Relaxed structures from a DFT study of the gas-phase abstraction TiBr4 + GeH3 → TiBr3 + GeH3Br

They can include metastable forms and fragments. Learned potentials proposed many of the starting structures.

The products' complex (4 Br, 1 Ge, 3 H and 1 Ti atoms, doublet), relaxed in ωB97X-D3(BJ):
9
pbc="F F F"
Ti -1.112 -1.384 -0.603
Br -2.784 0.163 -1.208
Br 0.914 -1.181 -1.868
Br -0.228 -0.354 1.593
Br -1.555 -3.602 0.074
Ge 1.047 1.375 0.596
H 1.084 2.409 1.723
H 2.404 0.756 0.301
H 0.231 1.818 -0.608

The reactants' complex (4 Br, 1 Ge, 3 H and 1 Ti atoms, doublet), relaxed in ωB97X-D3(BJ):
9
pbc="F F F"
Ti 1.886 0.258 -0.094
Br 1.731 0.736 2.148
Br 0.577 1.722 -1.295
Br 1.194 -1.898 -0.484
Br 4.073 0.481 -0.765
Ge -2.418 0.022 0.039
H -1.327 -0.053 1.121
H -1.971 -0.712 -1.238
H -3.746 -0.557 0.568
